formula, symmetry, functional, vibrational free energy (50 K) [meV/atom], vibrational free energy (100 K) [meV/atom], vibrational free energy (200 K) [meV/atom], vibrational free energy (298 K) [meV/atom], vibrational free energy (600 K) [meV/atom], vibrational free energy (1000 K) [meV/atom]
LiU3O8, Amm2, r2SCAN+U, 56, 54, 43, 24, -74, -259
BaSrAuSb, F-43m, r2SCAN+rVV10, 11, 1, -37, -86, -283, -604